strontium platinum oxide (SrPtO3) (Cmcm)
functional: GGA-PBEsol
average electron effective mass: 1.24 m0

CaWSe4 (I41/a)
functional: GGA-PBEsol
average electron effective mass: 0.76 m0

Ag3PS4 (I-42m)
functional: TM
average electron effective mass: 0.22 m0

lanthanum lutetium bismuth oxide (La5LuBi2O6) (Cm)
functional: HSE06
average electron effective mass: 1.37 m0

SOCl2 (P21/m)
functional: r²SCAN+D3(BJ)
remark: doubtful
average electron effective mass: 2.59 m0

Rb2TeO4 (I4/mmm)
functional: GGA-PBEsol
average electron effective mass: 0.66 m0

RaBaSrSe3 (C2/m)
functional: GGA-PBEsol
remark: doubtful: it relaxed to a cell whose proportions differ from the given one's by over 8%
average electron effective mass: 0.40 m0

MgZnSe2 (I-42d)
functional: HSE06
average electron effective mass: 0.17 m0